Calculated properties

At the PBE level, AgScO2 (P63/mmc) shows a net magnetization of 0.00 μ_B/atom.
At the r2SCAN level, La3Co4Ge4 (I4/mmm) shows a volume of 19.3 Å^3/atom.
According to r2SCAN+rVV10, Cr$_2$Te$_2$Cl (Pnma, #62) has a formation energy per atom of -0.70 eV atom⁻¹.
According to r2SCAN+U, Rb$_3$CrO$_7$C$_2$ (P2/m, #10) has a calculated energy gap of 2.33 eV.
According to PBE, Re3PtB5 (P3m1) has a formation energy per atom of -0.22 eV atom⁻¹.
According to r2SCAN+rVV10, Sr$_2$C$_4$O$_4$N$_4$ (P1, #1) has a shear modulus of 28 GPa and a Young modulus of 75 GPa.
At the r2SCAN level, BaTeO$_3$ (P2$_1$/m, #11) shows a D$_{calc}$ of 5.54 g/cm³, an energy relative to competing phases of -27 meV per atom and an energy of cohesion of 4.66 eV atom⁻¹.
According to PBE, PdI5Cl (Ima2) has a volume of 127.2 Å^3/atom.
According to r2SCAN+U+rVV10, WCrCa$_2$O$_6$ (P2$_1$/c, #14) has a net magnetization of 0.00 μ_B/atom.
At the r2SCAN level, Rh$_3$LaGe$_2$ (P6/mmm, #191) shows a D$_{calc}$ of 9.38 g/cm³, an energy of cohesion of 5.56 eV atom⁻¹ and a N(E$_F$) of 0.25 per eV per atom.
According to r2SCAN, RbFe$_2$O$_6$P (I$\bar{4}$2d, #122) has a net magnetization of 0.00 μ_B/atom.
According to r2SCAN+rVV10, Cs2LiDyCl6 (Fm-3m) has a D$_{calc}$ of 3.85 g/cm³ and an energy relative to competing phases of -27 meV per atom.
At the HSE06 level, AuCsS$_2$ (P4/mbm, #127) shows a calculated energy gap of 2.04 eV.
According to r2SCAN, BePtCe (Pnma, #62) has a formation energy per atom of -0.75 eV atom⁻¹.
According to r2SCAN+rVV10, Mn$_3$Li$_2$Te$_4$ (I$\bar{4}$2m, #121) has a formation energy per atom of -0.69 eV atom⁻¹.
According to r2SCAN, Ba2FeRuO6 (R-3m) has a formation energy per atom of -2.18 eV atom⁻¹.